First-principles data

Calculations on C12H4Cl4S4 (P2_1/c) with r2SCAN+rVV10 yield a ΔE(VB1–VB2) of 0.00 eV. Calculations on barium cadmium rhenium oxide (Ba3CdRe2O9) (P-3m1) with r2SCAN shifted to the HSE06 gap yield an ordinary-ray index of refraction at a wavelength of 589 nm of 0.97 and a refractive index n_c at 589 nm of 1.71. With DFT-r2SCAN, we obtain for intermetallic Ba2Mg6Zn (C2/m) a bulk modulus B of 26 GPa. With DFT-r2SCAN, we obtain for ordered Ca2Mg0.5Zn0.5In (R-3m) a free-carrier plasma frequency of 4.17 eV, a v_F,rms of 6.65 ×10⁵ m/s, a ρ_0λ product of 19.4 ×10⁻¹⁶ Ω m², a ħω_p,min of 4.16 eV, a largest intraband plasma frequency of 4.18 eV and a figure of merit ρλ along the optimal transport axis of 19.0 ×10⁻¹⁶ Ω m². Calculations on sodium rhodium zirconium oxide (Na2Rh2ZrO6) (C2/m) with DFT-r2SCAN yield a m_e* of 2.10 m_0. Calculations on NaBa2IO6 (Fm-3m) with r2SCAN with spin–orbit coupling yield a depth of the split-off band below the valence-band maximum of 0.018 eV, a spin splitting of the valence band of 0.00 meV, a coefficient α of the SOC-induced valence-band spin splitting of 0.00 eV Å, a conduction-band spin splitting of 0.00 meV and a linear spin-splitting coefficient of the conduction band of 0.00 eV Å. Calculations on Tl3AsSe3 (R3m) with r2SCAN+rVV10 yield a V_zz at the Tl nucleus of -9.42 ×10²¹ V/m², an asymmetry parameter of the electric field gradient at Tl of 0.54, a V_zz at the As nucleus of -15.4 ×10²¹ V/m², an asymmetry parameter of the electric field gradient at As of 0.00, a magnitude of C_Q(As) of 115 MHz and a highest nuclear quadrupole resonance frequency of arsenic of 57.7 MHz. Calculations on intermetallic LaPdBi (P6_3/mmc) with r2SCAN+rVV10 yield an average volume per atom of 26.3 Å³/atom.